Simulation summary

Mg3NiO4 [Pm-3m] (temperature: 300, grain: 20) was studied in hybrid DFT (HSE06), where its relative weight of the four-phonon channel in the scattering of phonons that carry heat, from HSE06-based Boltzmann transport at 300 K equals 5.9 % and its Λ50 at 300 K (phonon BTE, HSE06) equals 204.0 nm.

Within hybrid DFT (HSE06), nickel(II) chlorate [P21/c, no. 14] (temperature: 300) is found to have a relative weight of the four-phonon channel in the scattering of phonons that carry heat, from HSE06-based Boltzmann transport at 300 K of 29.3 % and a Λ50 at 300 K (phonon BTE, HSE06) of 17.0 nm.

Co4Nb2O9 [P-3c1, no. 165] (temperature: 300) was studied in hybrid DFT (HSE06), where its relative weight of the four-phonon channel in the scattering of phonons that carry heat, from HSE06-based Boltzmann transport at 300 K equals 10.1 % and its Λ50 at 300 K (phonon BTE, HSE06) equals 25.3 nm.

2H delafossite copper(I) chromite (temperature: 300) was studied in hybrid DFT (HSE06), where its relative weight of the four-phonon channel in the scattering of phonons that carry heat, from HSE06-based Boltzmann transport at 300 K equals 9.6 % and its Λ50 at 300 K (phonon BTE, HSE06) equals 186.5 nm.

NaNi2O4 [P21/m, no. 11] (temperature: 300) was studied in hybrid DFT (HSE06), where its relative weight of the four-phonon channel in the scattering of phonons that carry heat, from HSE06-based Boltzmann transport at 300 K equals 10.4 % and its Λ50 at 300 K (phonon BTE, HSE06) equals 15.8 nm.

Within hybrid DFT (HSE06), Y2Cu2O5 [Pmmn, no. 59] (temperature: 300) is found to have a relative weight of the four-phonon channel in the scattering of phonons that carry heat, from HSE06-based Boltzmann transport at 300 K of 6.3 % and a Λ50 at 300 K (phonon BTE, HSE06) of 42.0 nm.

chrisstanleyite Ag2Pd3Se4 (temperature: 300) was studied in hybrid DFT (HSE06), where its relative weight of the four-phonon channel in the scattering of phonons that carry heat, from HSE06-based Boltzmann transport at 300 K equals 13.9 % and its Λ50 at 300 K (phonon BTE, HSE06) equals 29.7 nm.

Within hybrid DFT (HSE06), Na2PbNiO4 [P2/m, no. 10] (temperature: 300) is found to have a relative weight of the four-phonon channel in the scattering of phonons that carry heat, from HSE06-based Boltzmann transport at 300 K of 7.0 % and a Λ50 at 300 K (phonon BTE, HSE06) of 19.0 nm.

AlCrF6 [R-3, no. 148] (temperature: 300) was studied in hybrid DFT (HSE06), where its relative weight of the four-phonon channel in the scattering of phonons that carry heat, from HSE06-based Boltzmann transport at 300 K equals 9.0 % and its Λ50 at 300 K (phonon BTE, HSE06) equals 11.8 nm.

MgCoCr4O8 [F-43m, no. 216] (temperature: 300) was studied in hybrid DFT (HSE06), where its relative weight of the four-phonon channel in the scattering of phonons that carry heat, from HSE06-based Boltzmann transport at 300 K equals 3.0 % and its Λ50 at 300 K (phonon BTE, HSE06) equals 256.2 nm.

Ba2CuTeO6 [Cmc21, no. 36] (temperature: 300) was studied in hybrid DFT (HSE06), where its relative weight of the four-phonon channel in the scattering of phonons that carry heat, from HSE06-based Boltzmann transport at 300 K equals 10.0 % and its Λ50 at 300 K (phonon BTE, HSE06) equals 16.6 nm.

hexagonal manganese(II) telluride (temperature: 300) was studied in hybrid DFT (HSE06), where its relative weight of the four-phonon channel in the scattering of phonons that carry heat, from HSE06-based Boltzmann transport at 300 K equals 13.5 % and its Λ50 at 300 K (phonon BTE, HSE06) equals 6.0 nm.

Within hybrid DFT (HSE06), BiMnTiO5 [Pbam, no. 55] (temperature: 300) is found to have a relative weight of the four-phonon channel in the scattering of phonons that carry heat, from HSE06-based Boltzmann transport at 300 K of 18.9 % and a Λ50 at 300 K (phonon BTE, HSE06) of 3.0 nm.

Within hybrid DFT (HSE06), KVO2 [C2/m, no. 12] (temperature: 300) is found to have a relative weight of the four-phonon channel in the scattering of phonons that carry heat, from HSE06-based Boltzmann transport at 300 K of 4.7 % and a Λ50 at 300 K (phonon BTE, HSE06) of 11.5 nm.

Ba2TaVO6 [I4/mmm, no. 139] (temperature: 300, grain: 50) was studied in hybrid DFT (HSE06), where its relative weight of the four-phonon channel in the scattering of phonons that carry heat, from HSE06-based Boltzmann transport at 300 K equals 4.8 %, its Λ50 at 300 K (phonon BTE, HSE06) equals 35.2 nm and its ratio of polycrystalline to single-crystal lattice thermal conductivity for 50 nm grains at 300 K in HSE06 equals 59 %.

ZnMn2WN4 [P-42m, no. 111] (temperature: 300) was studied in hybrid DFT (HSE06), where its relative weight of the four-phonon channel in the scattering of phonons that carry heat, from HSE06-based Boltzmann transport at 300 K equals 8.1 % and its Λ50 at 300 K (phonon BTE, HSE06) equals 131.3 nm.

CuCdGe3As5 [P1] (temperature: 300) was studied in hybrid DFT (HSE06), where its relative weight of the four-phonon channel in the scattering of phonons that carry heat, from HSE06-based Boltzmann transport at 300 K equals 7.6 % and its Λ50 at 300 K (phonon BTE, HSE06) equals 215.1 nm.

Within hybrid DFT (HSE06), MoF3 [R32] (temperature: 300) is found to have a relative weight of the four-phonon channel in the scattering of phonons that carry heat, from HSE06-based Boltzmann transport at 300 K of 17.9 % and a Λ50 at 300 K (phonon BTE, HSE06) of 20.5 nm.

Within hybrid DFT (HSE06), LuV(BO3)2 [R-3] (temperature: 300, grain: 50) is found to have a relative weight of the four-phonon channel in the scattering of phonons that carry heat, from HSE06-based Boltzmann transport at 300 K of 3.8 %, a Λ50 at 300 K (phonon BTE, HSE06) of 78.4 nm and a ratio of polycrystalline to single-crystal lattice thermal conductivity for 50 nm grains at 300 K in HSE06 of 46 %.